- NaCaBe2(BO3)2F (Cc): r2SCAN meta-GGA K0 80 GPa
- GaNb3O9 (Pmc21): TASK theoretical min. direct gap minus Eg (TASK mGGA) 0.01 eV